formula; case; functional; transition-state interatomic distance of the P–In bond made in the reaction [angstrom]; transition-state interatomic distance of the H–P bond made in the reaction [angstrom]; d(P–H) at the TS (bond cleaved) [angstrom]; lower bound on the TS imaginary frequency [cm⁻¹]
clean cation-polar (A) InP(111)-2×2 surface; "reaction PH2C(CH3)3(g) → PHC(CH3)3* + H* (dissociative adsorption; PHC(CH3)3 goes to the In atom and H to the P atom) at two bonded surface atoms (bare In and bare P), slab model with a 1.80 nm² lateral cell"; r²SCAN+rVV10; 2.60; 1.66; 1.80; 705